crystal  symmetry  system  method  remark  log10 of the vacancies per host atom needed to trap half of the B (100 °C)  log10 of the vacancies per host atom needed to trap half of the B (400 °C)  log10 of the vacancies per host atom needed to trap half of the B (800 °C)
Ti2CN  I41/amd, tetragonal  one B atom captured by the Ti monovacancy  DFT (r2SCAN)  not checked against measurements  -58.8  -32.8  -20.8
Ni2Al3  P-3m1  B trapped at a vacancy of Ni  DFT (r2SCAN)  not checked against measurements; the lowest interstitial has a host atom off its site, which may take a high barrier to reach; in the undisturbed crystal it would dissolve less, bind to vacancies more strongly and perhaps move faster  -18.0  -9.9  -6.1
Ta4N5  I4/m, tetragonal  one B atom captured by the N monovacancy, minimum-energy site among the crystallographically distinct N positions  PBEsol on rescaled r2SCAN geometries  not checked against measurements  -42.8  -23.7  -14.8